Computed values

## Mg-for-N substitution at one site in the top plane of the N-terminated epsilon-TaN(10-11) surface, off-site relaxation of Mg
rev-vdW-DF2 results
remark: this method missed its lab check on pure metals; reference state: metastable, as a structure with a displaced host atom lies over 1 eV lower
segregation energy (from the like site 4.8 Å deep, negative if this site is favored): -8.21 eV

## baddeleyite-type HfO2, Sc–vacancy defect pair (Sc_Hf–v_O), O site surrounded by 4 Hf atoms averaging 2.20 Å away, m_tot(q = 0) = 1 μB, m_tot(q = -1) = 0 μB, q = 0 not in its ground-state configuration
HISS results
remark: the host also self-traps holes; such values missed their lab check
vertical emission energy if radiative (hole capture at charge -1): 3.60 eV
vertical photoionization energy (hole release from charge 0): 5.70 eV

## RuAl(110) with 9.0 F per nm² on its terrace, etch step *RuF3 + *F → RuF4(g) (the Ru is an adatom, and takes F from the terrace), 1.00 nm² slab cell
rev-vdW-DF2//r²SCAN+rVV10 results
remark: not checked against measurements; its electronic state is in doubt; r2SCAN+rVV10's magnetism here may be an artefact; the initial surface has a lower form
reaction energy (to the adsorbed product in its lowest form found): 0.78 eV

## H2 adsorbed on Al/Rh-terminated RhAl(110) precovered with 13.8 H per nm², 1.01 nm² cell
rev-vdW-DF2 results
remark: a rough estimate, and no saddle
energy to press the molecule through the layer, relative to the gas: 0.20 eV

## one Br atom on free-standing monolayer 1H-MoS2 with one S vacancy in the upper face
RPBE-D3(0) on r²SCAN+rVV10 geometries results
remark: r2SCAN+rVV10 missed the one such barrier measured; bonds of the sheet break open; the atom probably desorbs more easily than it passes; partly strain, at r2SCAN+rVV10's lattice constant
barrier to pass through the sheet from where it lands (from above): 7.94 eV
barrier to pass through the sheet from where it lands (from below): 6.42 eV

## amorphous In-Ga oxide (In:Ga = 1:2), Ga atom (bonded to 4 O; 3.70 Å from the defect) at an O vacancy holding one H (charge +1; as H on metal; the missing O was bonded to 3 Ga; nearest metals Ga at 1.7 Å, Ga at 1.9 Å, Ga at 2.2 Å, In at 3.2 Å and Ga at 3.7 Å)
HSE06 on r²SCAN geometries results
remark: such values missed their lab check; a learned potential made the glass; includes a lasting rearrangement of the glass
quadrupole coupling C_Q of ⁷¹Ga: -19.4 MHz

## rutile SnO2, Cd dopant on a Sn site (Cd_Sn), charge 0, spin 1, about D2h symmetry, nucleus: Sn with 6 O at 2.04 to 2.07 Å, 2.04 Å from the atom with the most spin, mean of 2 alike
DFT-HSE06 results
remark: the isotropic part lacks core polarization
isotropic ¹¹⁹Sn hyperfine coupling a: 158 MHz
axial ¹¹⁹Sn hyperfine coupling b (A∥ = a + 2b): 0.61 MHz

## clean Al(111) surface after addition of 14.5 Cl/nm², recoil ejection of Cl from the surface, T = 0 K, cell area A = 0.83 nm², E_recoil = 4.307 eV, outward and ⊥ surface, outermost Cl bound to 1 surface Al, single trajectory
r²SCAN molecular dynamics results
gain in potential energy (at 10.69 fs): 0.65 eV
gain in potential energy (at 23.99 fs): 1.64 eV
gain in potential energy (at 41.52 fs): 2.38 eV
gain in potential energy (at 165.02 fs): 2.29 eV
gain in potential energy (at 212.95 fs): 1.79 eV
gain in potential energy (at 229.14 fs): 1.36 eV

## the gas-phase dissociative ionization e⁻ + VO(OEt)3 → VO(OEt)2⁺ + OEt + 2 e⁻
ωB97M-V//ωB97X-D3(BJ) results
remark: not checked against measurements; a structure keeps a stray imaginary mode
thermochemical threshold energy at 0 K: 11.50 eV

## amorphous SiO_x (x = 1.5) in a supercell of composition Si44O66, one He atom, at rest in the lowest-energy site of one cell, centered 3.01 Å from the nearest atom of the pristine glass, shortest contact He–O 3.02 Å
r²SCAN+rVV10 results
remark: the glass is a bond-switching model
Bader charge of He: -0.01 e
largest displacement of an atom of the glass: 0.02 Å
strain energy of the glass: 0.00 eV

## amorphous InGaZnO_x (In/Ga/Zn molar ratio 2/1/1), O atom (neighbours In at 2.02 Å (which has 5 O), In at 2.06 Å (6 O), In at 2.12 Å (6 O)), defect-free, melt-quenched sample 6, broadened by 1 eV, energy scale aligned to the experimental peak of ZnO
r²SCAN with a full core hole results
remark: such values missed their lab check; a learned potential made the glass
onset of the O K-edge absorption (where the cross-section reaches 0.25 Mb): 531.16 eV
centroid of the O K-edge absorption (over 528 to 548 eV): 538.69 eV
peak energy of the O K-edge absorption (1st of 3 peaks): 532.5 eV
peak energy of the O K-edge absorption (2nd of 3 peaks): 539.9 eV
peak energy of the O K-edge absorption (3rd of 3 peaks): 544.6 eV

## baddeleyite (ZrO2), Sc–vacancy defect pair (Sc_Zr–v_O), charge 0, spin 1/2, on the O site with 3 Zr at a mean 2.09 Å, about C1 symmetry, nucleus: O with 3 Zr at 2.11 to 2.30 Å and 1 Sc at 2.22 Å, 4.44 Å from the atom with the most spin
DD-PBE0 on HSE06 geometries results
isotropic ¹⁷O hyperfine coupling a: -7.36 MHz
axial ¹⁷O hyperfine coupling b (A∥ = a + 2b): -3.69 MHz
quadrupole coupling eQVzz/h of ¹⁷O: 0.93 MHz
net spin on the atom (in its Voronoi cell): 0.053 electrons

## an extra Y atom in hydrogenated amorphous carbon (a-C:H) with 36% H, charge +2, mean over cells' lowest sites
DFT-r2SCAN results
remark: this method missed its lab check; the glass is a bond-switching model; charge or spin leaves the guest in some cells
distance from Y to its nearest atom: 2.25 Å

## solid Mo(C13H28N3)(NtBu)2Cl (C13H28N3 has SMILES CC(C)N=C([N-]C(C)C)N(C(C)C)C(C)C), P-1 molecular solid, 2 f.u. in each primitive cell, hypothetical packing borrowed from the analogous tungsten compound
rev-vdW-DF2 results
mean Mo-Cl bond length: 2.399 Å
mean Mo-N bond length: 1.958 Å
shortest intermolecular Cl-H contact: 2.72 Å
shortest intermolecular H-H contact: 2.23 Å
shortest intermolecular C-H contact: 2.90 Å
shortest intermolecular Mo-C contact: 4.33 Å

## α-quartz SiO2(10-10) bearing 7.6 vicinal Si-OH per nm², B atom (bonded to 3 Cl, and to O of the surface) of intact adsorbed BCl3, 0.76 nm⁻² coverage
PBEsol ΔSCF on r²SCAN+rVV10 geometries results
remark: not checked against measurements
core-level B 1s binding-energy shift (relative to B bonded to 3 Cl in gaseous BCl3): -0.99 eV

## h-BN [P63/mmc], Mg dopant on a B site (Mg_B), total spin moment of 1 μB in the 0 charge state and 0 μB in the -1 charge state
DFT-r2SCAN results
remark: it has rearranged away from the named sites; such barriers missed their lab check, and real ones can be far lower
Marcus capture barrier (hole capture at charge -1): 0.45 eV

## uncovered (110) face of tungsten, band of the skeletal bend at C bonded to three C and Ru (the 2nd highest in wavenumber of 3 such; 2 modes per cell) at the reacting site after the step Ru(dmbd)(CO)3 → Ru(dmbd)(CO)2* + CO* (dmbd = 2,3-dimethylbutadiene), 1.1 nm² per periodic cell
rev-vdW-DF2 results
remark: such values missed their lab check in r2SCAN+rVV10; the product may have lower forms
harmonic wavenumber (intensity-weighted mean): 476 cm-1

## α-Al2O3 [R-3c], F on O's site next to Zr on Al's site, charge +1, spin 1/2, about C1 symmetry, nucleus: O with 4 Al at 1.89 to 2.02 Å, 3.04 Å from the atom with the most spin
DFT-HSE06 results
net p spin on the atom (in its PAW sphere): 0.004 electrons

## atomic oxygen incorporated interstitially just below the (10-11)-oriented Ru surface, O coverage 4.5 atoms/nm² (3 per cell), most weakly bound atom at its most stable subsurface site within 2.15 Å of the surface, the rest staying adsorbed
rev-vdW-DF2 results
height of O above the clean surface's top atoms: -0.72 Å
distance from O to the nearest Ru: 1.89 Å
distance from O to the nearest other O of the layer: 3.47 Å
Bader charge of O: -0.94 e

## silicon-doped BP (F-43m) with a dopant concentration of 6.7×10²⁰ atoms/cm³ (1.56% of the phosphorus replaced), periodic neutral impurities, r2SCAN lattice of the undoped host, spin-orbit coupling neglected
LAK on r²SCAN geometries results
remark: the same calculation in HSE06 missed its lab check
optical effective mass of the holes: 0.420 m_e
unscreened plasma energy: 1.48 eV

## amorphous InGaZnO4 (a-InGaZnO4), Ga atom (neighbours O at 1.81, 1.86 and 1.88 Å; nearest metal Zn at 2.68 Å; 1.88 Å from the defect) with the most spin in its sphere at an O vacancy holding one H (charge 0; as H on metal; the missing O was bonded to 1 In, 1 Ga and 1 Zn; nearest metals Ga at 1.9 Å, Zn at 1.9 Å, In at 2.5 Å, Ga at 2.6 Å and In at 2.9 Å)
HSE06 on r²SCAN geometries results
remark: a learned potential made the glass; it may ionize in a larger cell; this form is never the stable one in HSE06
net s spin on the atom (in its PAW sphere): 0.108 electrons
net p spin on the atom (in its PAW sphere): 0.124 electrons
net d spin on the atom (in its PAW sphere): 0.010 electrons

## MoOBr4_ads → MoOBr3_ads + Br_ads on silicon-terminated Mo5Si3(110)
harmonic transition-state theory on RPBE//rev-vdW-DF2 results
log10 of the forward rate constant in s⁻¹ (200 °C): 12.1
log10 of the forward rate constant in s⁻¹ (300 °C): 12.2
log10 of the forward rate constant in s⁻¹ (400 °C): 12.3
log10 of the backward rate constant in s⁻¹ (300 °C, per site at unit coverages): 1.5
log10 of the reaction probability per collision from the gas (300 °C): 0.0

## Si(111) whose top-layer Si atoms each carry one H, etch step (*Si)GeBr3 + Br(g) → *Si• + GeBr4(g) (Br• breaking the last Ge-Si back bond, from the Ge side), 1.15 nm² slab cell
r²SCAN+rVV10 results
remark: this method missed its lab check on barriers; a barrierless path may exist; semilocal DFT tends to lower or remove radicals' barriers
activation barrier (from the adsorbed state): 0.48 eV
reverse barrier (from the adsorbed products): 0.96 eV
overall barrier (largest rise from any state to a later one, desorption included): 0.48 eV

## RuAl(001)/KNbO3(001)/RuAl(001) capacitor (P4mm film, Ru-terminated electrodes) under short-circuit boundary conditions, N = 16 cation planes, terminations NbO2 (bottom) and KO (top), RuAl electrodes, CsCl structure, in-plane lattice set by the film, sharp interfaces, single domain, P toward the top interface
RPBE on r²SCAN+rVV10 geometries results
remark: not checked against measurements; the electrode is strained by up to 5.8%; sensitive to the k-mesh; carriers spilled into the film in r2SCAN+rVV10, so barriers and fields reflect a pinned band edge, not the interface
out-of-plane electric field in the film (negative if it opposes the polarization): -2.2 MV/cm

## an extra Bi atom in amorphous La2O3, Fermi level at mid-gap
DD-PBE0 on r²SCAN geometries results
remark: not checked against measurements; a learned potential made the glass; this method may prefer other sites
most stable charge state: 1 e

## rhombohedral LaAlO3 [R-3c], Mg–H defect pair (Mg_Al–H_i), lowest formation energy configuration for each q
HSEsol results
remark: rough, as the host's stress is far from linear; not checked against measurements
relaxation volume (charge -2, Fermi level at the valence band top): 14.4 Å³
relaxation volume (charge -2, Fermi level at the conduction band bottom): 17.9 Å³
slope of the formation energy with tensile biaxial strain in the (001) plane (charge -2, Fermi level at the valence band top): -259 meV/%
slope of the formation energy with tensile strain under uniaxial stress along [100] (charge -2, Fermi level at the valence band top, minimum over orientations): -245 meV/%
slope of the formation energy with tensile strain under uniaxial stress along [100] (charge -2, Fermi level at the valence band top, maximum over orientations): 62 meV/%

## wurtzite ZnO co-doped with Na (16.7% of cation sites) and In (16.7% of cation sites), zero stress, one Zn32Na8In8O48 SQS supercell, coherent switching path through the planar layered-hexagonal structure
DFT-r2SCAN results
remark: the same calculation in r2SCAN+rVV10 missed its lab check; real films switch at far lower fields
intrinsic coercive field from the path's steepest slope (forward): 6.9 MV/cm
intrinsic coercive field from the path's steepest slope (backward): 6.7 MV/cm

## amorphous InGaZnO_x (In/Ga/Zn molar ratio 3/1/1), Zn atom (bonded to 4 O; to 3 O without the defect; 3.40 Å from the defect) at an O vacancy holding one H (charge +1; as H on metal; the missing O was bonded to 2 In and 2 Zn; nearest metals Zn at 1.5 Å, In at 2.2 Å, In at 2.3 Å, Zn at 2.3 Å and Zn at 3.4 Å)
HSE06 on r²SCAN geometries results
remark: such values missed their lab check; a learned potential made the glass
quadrupole coupling C_Q of ⁶⁷Zn: 32.2 MHz

## GeH4-adsorbed hydroxylated bixbyite In2O3 (111) surface, 3.4 bridging OH groups/nm², associative (non-dissociative) adsorption at 0.56 nm⁻²
r²SCAN+rVV10 results
net Bader charge on the adsorbate: 0.02 e
vacuum level shift on adsorption: -0.11 eV

## elementary step SiH3N(CH3)2* → SiH2N(CH3)2* + H* on the Co/Si-terminated CoSi(100) surface precovered by 0.6 iPr-dad nm⁻², 1.56 nm² cell, iPr-dad: 1,4-diisopropyl-1,4-diazabutadiene
rev-vdW-DF2 results
Si-H distance in the transition state (breaking bond): 2.26 Å
magnitude of the transition state's imaginary frequency (rigid slab): 397 cm-1
net Bader charge on the adsorbate in the transition state: -0.24 e
zero-point correction to the forward barrier: -0.05 eV

## amorphous InGaZnO_x (In/Ga/Zn molar ratio 1/1/2), Zn atom (bonded to 4 O; 3.90 Å from the defect) at an O vacancy holding one H (charge -1; as H on metal; the missing O was bonded to 1 Ga and 2 Zn; nearest metals Zn at 1.6 Å, Ga at 1.7 Å, Zn at 2.1 Å, Zn at 3.2 Å and Ga at 3.3 Å)
LAK on r²SCAN geometries results
remark: such values missed their lab check; a learned potential made the glass; it may ionize in a larger cell; metals trap two of the electrons, and in HSE06 such forms are almost never as stable as charge +1
quadrupole coupling C_Q of ⁶⁷Zn: -30.6 MHz

## CCF* → CF* + C* on Ir(100)
optB88-vdW//rev-vdW-DF2 results
remark: the same calculation in rev-vdW-DF2 missed its lab check
activation barrier from the adsorbed reactant: 1.05 eV